First-principles data

At the DFT-HSE06 level, Bi vacancy in LaPdBi (F-43m) shows a (+/0) donor level above the valence band of 0.46 eV and a (+/0) donor level below the conduction band of 0.01 eV. According to r2SCAN+U+rVV10, CoTc<sub>2</sub>O<sub>8</sub> (P-3m1) has a spontaneous magnetization of 0.21 T. According to DFT-r2SCAN, a random solid solution of Mg<sub>2</sub>Si<sub>0.743</sub>Sn<sub>0.257</sub> (Fm-3m) has an average volume per atom of 22.4 Å^3/atom. At the DFT-HSE06 level, Zn-site Li in Zn<sub>2</sub>Sn<sub>2</sub>As<sub>3</sub>N (C2) shows a (0/-) acceptor level above the valence band of 0.01 eV and a (0/-) acceptor level below the conduction band of 0.27 eV. According to r2SCAN with HSE06 band edges, a H interstitial in Ca<sub>4</sub>GeP<sub>4</sub> (P4<sub>2</sub>/nmc) has a (+/0) donor level above the valence band of 0.78 eV and a (+/0) donor level below the conduction band of 0.03 eV. At the r2SCAN with HSE06 band edges level, Li on Zn's site in ZnAlAsS (R3m) (remark: further charges may be stable) shows a number of unpaired electrons (q = 0) of 1 and a number of unpaired electrons (q = -1) of 0.00. At the r2SCAN with HSE06 band edges level, an Y vacancy in tetragonal yttrium orthoniobate (I4<sub>1</sub>/a) (remark: further charges may be stable) shows a number of unpaired electrons (q = +2) of 1, a number of unpaired electrons (q = +1) of 0.00, a number of unpaired electrons (q = -1) of 0.00, a number of unpaired electrons (q = -2) of 1 and a number of unpaired electrons (q = -3) of 0.00. According to r2SCAN+rVV10, the ordered SrSn<sub>0.5</sub>Ge<sub>0.5</sub>Te<sub>2</sub> (001) surface (P2/m) (top layer half a plane of SnGe, then 2 Te) has an E<sub>surf</sub> of 0.34 J/m2. At the DFT-HSE06 level, a N–Al defect pair (N<sub>O</sub>–Al<sub>Zr</sub>) in monoclinic zirconium(IV) oxide (P2<sub>1</sub>/c) (remark: Al_Zr–N_O(+4) has rearranged away from the named sites) shows a net spin moment at charge +4 of 0 Bohr magnetons. According to r2SCAN+rVV10, the (110) surface of Cu2ZnSnTeSe3 (Cm) (ending in half a plane of Te over Cu) has a work function φ of 5.36 eV. According to RPA+ on r2SCAN's orbitals, Ag diffusing interstitially in ordered crystalline indium gallium zinc oxide (q = +1) (remark: this method missed its lab check) has an E<sub>m</sub> along [0 1 0] of 0.34 eV. According to r2SCAN with HSE06 band edges, O-site Cl in Ca<sub>4</sub>P<sub>6</sub>O<sub>19</sub> (P-1) (site 2i at 0.18 0.97 0.44, in the growth that favours it most) has a defect formation energy at mid-gap of 1.89 eV. At the DFT-r2SCAN level, the (101) surface of HoPtAl (Pnma) (ending in HoPt over Ho) shows an E<sub>surf</sub> of 1.41 J/m2. At the DFT-r2SCAN level, the CaScIrO<sub>6</sub> (10-12) surface (P-31c) (top layer O, then O, O and O) shows an E<sub>surf</sub> of 0.83 J/m2. According to DFT-r2SCAN, the Li<sub>5</sub>In<sub>4</sub> (10-10) surface (P-3m1) (top layer Li<sub>2</sub>In, then LiIn<sub>2</sub>) has an E<sub>surf</sub> of 0.70 J/m2. According to DD-RSH-CAM, Y-site Mg in hexagonal diyttrium dioxide sulfide (P-3m1) (remark: further charges may be stable) has a (0/-) acceptor level above the valence band of 0.66 eV and a (0/-) acceptor level below the conduction band of 4.22 eV. At the DFT-r2SCAN level, a neutral Se vacancy in wurtzite zinc monoselenide (P6<sub>3</sub>mc) (Se-rich) shows a defect formation energy without geometry optimisation of 4.60 eV and a variation of the total magnetic moment of 0.0 Bohr magnetons. At the r2SCAN+rVV10 level, a self-trapped hole (STH) in Ca<sub>3</sub>AsCl<sub>3</sub> (Pm-3m) (remark: no self-trapped carrier was found) shows a trapping energy of 0.00 eV. According to DFT-r2SCAN, the Rh<sub>5</sub>Al<sub>6</sub> (100) surface (Immm) (top layer Rh<sub>5</sub>Al<sub>6</sub>, then Rh<sub>5</sub>Al<sub>6</sub>) has an E<sub>surf</sub> of 1.88 J/m2. At the DFT-HSE06 level, Ga diffusing interstitially in corundum aluminum(III) oxide (q = +1) (remark: this method missed its lab check) shows an E<sub>mig</sub> for diffusion in three dimensions of 1.83 eV. According to r2SCAN+U, a random solid solution of Ni<sub>0.875</sub>Zn<sub>0.125</sub>TiO<sub>3</sub> (R-3) has an average Ni–O bond length of 2.08 Å and an average Zn–O bond length of 2.11 Å. According to r2SCAN+rVV10, the alpha-germanium(II) telluride (11-20) surface (R3m) (top layer GeTe, then GeTe) has a direction-averaged surface stress (tensile positive) of 0.7 N/m. According to DFT-HSE06, the BaLa<sub>2</sub>CoS<sub>5</sub> (001) surface (I4/mcm) (top layer half a plane of S, then BaCo, from the bulk band edges) has an ionization energy of 6.82 eV. According to r2SCAN with HSE06 band edges, N-site C in magnesium imide (P6/m) (site 6k at 0.08 0.35 0.5) has a luminescence band width at 300 K for capture of a hole by the defect with charge -1 of 0.61 eV.